Simulation summary

When polar orthorhombic (Pca21) ZrO$_{2}$ with Si on 6.25% of the cation sites (in-plane lattice fixed to the polar phase's (111) plane at -1% biaxial strain, most stable orientation of this phase, one Zr$_{30}$Si$_{2}$O$_{64}$ special quasirandom structure) is calculated with r2SCAN+rVV10, the effective coordination number of Si is 4.9, the mean bond length of Si is 1.735 Å, the effective coordination number of Zr is 6.4, the mean bond length of Zr is 2.126 Å, the effective coordination number of O is 3.0 and the mean bond length of O is 2.079 Å.